Computed values

Within r2SCAN+rVV10, the band of the bend of GeH bonded to Ge and two Si (2 modes per cell) at the reacting site after the step NH3(g) → NH2* + H* (at the two atoms of one dimer (bare Ge and bare Ge)) on Si(001)-2×1 with adsorbed H on all spectator sites (2.4 nm² cell) (remark: not checked against measurements; this method's intensities are noisy on Si and Ge, and weak ones by twofold or more; the product may have lower forms) is found to have an out-of-plane IR intensity per cell of 7.2 km/mol. Within GGA-PBEsol, the band of the rock of CH3 bonded to C (mixed with the rock of CH3 bonded to N; C-C stretch of CH3 bonded to C; the highest in wavenumber of 3 such; 2 modes per cell) at the reacting site after the step N-H* + Hf(NEtMe)4 → N-Hf(NEtMe)3* + HNEtMe on β-Si3N4(0001) with 6.0 NH2 and 6.0 NH per nm² (1.5 nm² cell) (remark: not checked against measurements; the product may have lower forms; rough, from few k-points) is found to have an in-plane IR intensity per cell (x + y) of 20 km/mol. The band of the rock of CH3 bonded to O (2 modes per cell) at the reacting site after the step O-H* + Hf(MeCp)2Me(OMe) → O-Hf(MeCp)2(OMe)* + CH4 on hydroxylated α-cristobalite SiO2(101) (single silanols, 4.9 OH/nm²) (1.6 nm² cell) was studied in r2SCAN+rVV10 (remark: not checked against measurements; the product may have lower forms), where its out-of-plane IR intensity per cell equals 0.2 km/mol.